* amorphous AlLaO3–4H-SiC interface: DFT (r2SCAN) (remark: a learned potential made the glass) insulator density 4.78 g/cm3, ε_inf (insulator) 3.42
* tetragonal Ba2ZrO4(001) on a tetragonal CdSnAs2(100) substrate: r2SCAN+rVV10 ideal work of separation (W_sep) 0.397 J m-2, shortest nearest-neighbour distance across the interface 1.89 Å, interfacial dipole shift -3.39 eV
* monolayer HfS2 stacked on monolayer MoSi2N4: r2SCAN+rVV10 with HSE06 band edges conduction band offset E_c(HfS2) − E_c(MoSi2N4) -1.32 eV
* Pnma IrGe(101) on P63/mmc InSe(0001): r2SCAN+rVV10 shortest nearest-neighbour distance across the interface 2.56 Å, interfacial dipole shift 0.495 eV
* SiO2(101) [P4_12_12]/α-CdP2(100) stack: r2SCAN+rVV10 with HSE06 band edges valence band offset E_v(SiO2) − E_v(CdP2) -3.57 eV, conduction band offset E_c(SiO2) − E_c(CdP2) 1.87 eV
* P63/mmc SrAgP(10-14) on P3121 Te(10-10): r2SCAN+rVV10 with HSE06 band edges valence band offset E_v(SrAgP) − E_v(Te) 0.129 eV, conduction band offset E_c(SrAgP) − E_c(Te) 0.660 eV
* orthorhombic MoO3(100) on an orthorhombic PdSe2(001) substrate: r2SCAN+rVV10 ideal work of separation (W_sep) 0.343 J m-2, shortest nearest-neighbour distance across the interface 2.92 Å, interfacial dipole shift 2.40 eV
* monolayer InSe on Ti(0001): r2SCAN+rVV10 (remark: the sheet didn't stay whole) unrelaxed work of adhesion 5.05 J m-2, interface distance d 1.90 Å, contact work function 4.60 eV, ΔE_vac on adding the sheet 0.554 eV
* Pb(001) on Ta-ended TaN(10−12) (tungsten carbide structure): r2SCAN+rVV10 separation work 2.16 J m-2, min(W_sep, 2γ_metal) 0.933 J m-2, Young's contact angle 0 deg, interface spacing 2.15 Å
* tetragonal Sn(100) on a tetragonal Hf5Te4(110) substrate: r2SCAN+rVV10 ideal work of separation (W_sep) 0.982 J m-2, shortest nearest-neighbour distance across the interface 3.02 Å, contact potential difference V_CPD 0.593 eV
* C15 ScNi2(111) on a tetragonal PrOCl(001) substrate: r2SCAN+rVV10 (remark: this method failed a lab check: work of separation) ideal work of separation (W_sep) 0.693 J m-2
* BaCuScS3 (Cmcm): r2SCAN+rVV10 W_ad on Ag(001) (r²SCAN+rVV10) 0.81 J m-2, r2SCAN+rVV10 interfacial energy with Ag(001) 1.20 J m-2, r2SCAN+rVV10 wetting ratio with Ag(001) 0.32
* pyrochlore Ca2Nb2O7(110) on a cubic AlP(110) substrate: r2SCAN+rVV10 ideal work of separation (W_sep) 1.01 J m-2, shortest nearest-neighbour distance across the interface 1.83 Å
* Pm-3m SmRh(111) on C2/c Ta2O5(100): r2SCAN+rVV10 with HSE06 band edges (remark: this method failed a lab check: a barrier's change between two metals on one substrate; 4f levels left out) Schottky barrier height for electrons 0.637 eV, Schottky barrier height for holes 4.05 eV
* CsCl-type TbZn(110) on trigonal SiO2(10-10): r2SCAN+rVV10 with HSE06 band edges (remark: this method failed a lab check: a barrier's change between two metals on one substrate; 4f levels left out) Schottky barrier height for electrons 2.96 eV, Schottky barrier height for holes 4.91 eV
* wurtzite-derived Mg2SbN3: G0W0 from r2SCAN (with r2SCAN's spin-orbit coupling added) calculated G0W0+SOC direct band gap 3.09 eV, calculated difference between the direct and fundamental band gaps (G0W0+SOC) 0.00 eV